Hf$_2$SnS$_2$Se$_4$ [No. 156] (at 2 GPa) was studied in rev-vdW-DF2 (remark: doubtful: the gap is so narrow that the bands may be inverted), where its hole effective mass m$_h$* harmonically averaged over directions equals 0.266 m0.

Within TASK, TiPt2S3Se3 [R3] (remark: doubtful) is found to have a hole effective mass m$_h$* harmonically averaged over directions of 1.335 m0.

LaGaN2 [P3121] was studied in OFR2, where its hole effective mass m$_h$* harmonically averaged over directions equals 1.243 m0.

Within TASK, calcium zirconate [No. 38] (remark: doubtful) is found to have a hole effective mass m$_h$* harmonically averaged over directions of 1.543 m0.

scandium oxyiodide [No. 12] (-3% biaxial strain in the (100) plane) was studied in r2SCAN+D3(BJ), where its hole effective mass m$_h$* harmonically averaged over directions equals 0.658 m0 and its half-trace of the in-plane stress tensor (compression negative) equals -5.425 GPa.

Within r2SCAN+rVV10, CaInI$_3$ [No. 11] is found to have a hole effective mass m$_h$* harmonically averaged over directions of 0.706 m0 and a relative total energy (R3m phase taken as zero) of -64.13 meV atom⁻¹.

LiNb$_{13}$O$_{33}$ [No. 12] (+2.25% shear strain between [100] and [010]) was studied in BEEF-vdW (remark: doubtful: the cells may differ in a second way, such as a distortion that only some of them made, so their differences needn't come from the stated change), where its hole effective mass m$_h$* harmonically averaged over directions equals 8.080 m0.

magnesium metagermanate [No. 11] was studied in optB88-vdW, where its hole effective mass m$_h$* harmonically averaged over directions equals 3.464 m0.